DFT results

1. Y8CuZn2 (C2/m): r²SCAN field gradient Vzz (Cu) -0.69 ×10²¹ V/m², field gradient's asymmetry (Cu) 0.58, quadrupole coupling size (Cu) 3.66 MHz, highest NQR line (Cu) 1.93 MHz, field gradient Vzz (Zn) -4.22 ×10²¹ V/m², field gradient's asymmetry (Zn) 0.54
2. Nb4AuB2S (P-6m2): r²SCAN field gradient Vzz (B) 0.03 ×10²¹ V/m², field gradient Vzz (S) 1.80 ×10²¹ V/m², field gradient's asymmetry (S) 0.00, quadrupole coupling size (S) 3.01 MHz, highest NQR line (S) 1.51 MHz
3. Sc5AuGa2 (I4/mcm): r²SCAN field gradient Vzz (Ga) 3.90 ×10²¹ V/m², field gradient's asymmetry (Ga) 0.77, quadrupole coupling size (Ga) 16.1 MHz, highest NQR line (Ga) 8.81 MHz
4. tetragonal BiCa2LaN (#123): r²SCAN+rVV10 field gradient Vzz (Ca) -7.73 ×10²¹ V/m², field gradient's asymmetry (Ca) 0.05, quadrupole coupling size (Ca) 7.63 MHz, highest NQR line (Ca) 1.63 MHz, field gradient Vzz (La) -32.2 ×10²¹ V/m², field gradient's asymmetry (La) 0.00